Calculated properties

formula; symmetry; system; functional; result
lithium peroxide; P-6m2; under +1.5% shear between [0001] and [11-20]; PBEsol; "strain energy Es 0.064 meV/atom; shear stress component 0.162 GPa"
HfFe5; F-43m; at 2.5 GPa; PBEsol; net spin moment 1.64 μB/atom